InAl3P4 in P-43m, I on P's site, an ordered alloy
functional: HSE06
remark: a less sure level; may be too deep; a charge may not be stable; the host's gap may be too narrow
(+2/+1) charge transition level above the VBM: 1.95 eV
(+2/+1) charge transition level below the CBM: 0.45 eV
(+1/0) charge transition level above the VBM: 1.99 eV
(+1/0) charge transition level below the CBM: 0.41 eV